Computed values

CrZn2CsBr8 (R-3, rhombohedral) by r2SCAN+U+rVV10 → formation energy -1.2 eV/atom
MgSe (P4_2/mnm, tetragonal) by r2SCAN+rVV10 → computed least direct gap 3.25 eV; vs experiment: MgSe (zinc blende, F-43m): band gap = 4.05 eV (300 K)
Fe2ScSiC (Cmcm, orthorhombic) by r²SCAN → computed band gap 0.0 eV
Ir2CoLa8 (C2/m, monoclinic) by r²SCAN → field gradient Vzz (Co) 8.02 ×10²¹ V/m², field gradient's asymmetry (Co) 0.30, quadrupole coupling size (Co) 81.5 MHz, highest NQR line (Co) 17.3 MHz
Al3CuMg (Pnma, orthorhombic) by r²SCAN → field gradient Vzz (Mg) 0.79 ×10²¹ V/m², field gradient's asymmetry (Mg) 0.43, quadrupole coupling size (Mg) 3.80 MHz, highest NQR line (Mg) 1.10 MHz, field gradient Vzz (Cu) 0.65 ×10²¹ V/m², field gradient's asymmetry (Cu) 0.86
TaRbSBr4 (C2, monoclinic) by r2SCAN+rVV10 → formation energy -1.3 eV/atom
SrMg5Al2 (Immm) by r²SCAN → shear modulus 24.0 GPa, Young's modulus 59.7 GPa, Poisson ratio 0.24, density 2.17 g/cm³, hydrostatic bulk modulus 38.7 GPa, universal anisotropy index 1.4
AlPtZr (P-62m, hexagonal) by r²SCAN → interband ε2 (3 eV) 13, interband ε2 (5 eV) 9.6
ordered Hf0.5Zr0.5Se3 (Pm, monoclinic) by r2SCAN+rVV10 → nearest neighbours (Se–Se) 2.35 Å, nearest neighbours (Hf–Se) 2.71 Å, nearest neighbours (Zr–Se) 2.73 Å
Ge2SiSe4 (P2_1/c, monoclinic) by r2SCAN+rVV10 → gap slope with pressure -227 meV/GPa, computed gap slope with log volume 4.27 eV, computed least direct gap slope with log volume 4.33 eV, hydrostatic bulk modulus 18.8 GPa
RhPt2CuO6 (Cmmm, orthorhombic) by r2SCAN+U → formation energy -0.8 eV/atom
Ag6SbBr12 (R-3, rhombohedral) by r2SCAN+rVV10 → states at Fermi level with spin-orbit coupling 0.37 per eV per atom